Calculated properties

Compound; Symmetry; Functional; Result
Na2Cr2GeO6; C2; DFT-PBE; formation enthalpy -1.9 eV per atom
AgHS; P4_1; r²SCANh; calculated electronic band gap 2.7 eV